The reaction O-H* + Ru(C6H6)(chd) → O-Ru(C6H6)(chd·H)* (Ru(C6H6)(chd) = (benzene)(1,3-cyclohexadiene)ruthenium) at a full inhibitor layer of acetic acid (bound by AcOH + OH* → C2H3O2* + H2O; 0.7 per nm²) on amorphous SiO₂ with a methylated surface, used as a model of SiOCH, having 2.8 Si-CH₃ and 1.4 OH per square nanometer (surface cell area 1.45 nm², p = 10 Pa) was studied in transition-state theory on rev-vdW-DF2//r2SCAN+rVV10 (remark: not checked against measurements; a spectator ligand has slipped on or left its metal; from a constrained structure, not a true saddle; one patch of a glass that a learned potential made; the slab may have a lower form; with estimated vibrations), where its Arrhenius activation energy for reaction from the adsorbed state (250 °C) equals 2.12 eV, its log10 k_fwd (k_fwd in s⁻¹, adsorbed reactant) at 250 °C equals -8.9, its log10 of the rate constant of the reverse reaction in s⁻¹ at 250 °C equals 5.4 and its log10 of the site-normalized forward reaction rate in s⁻¹ at 250 °C, treating the reaction as irreversible equals -18.5.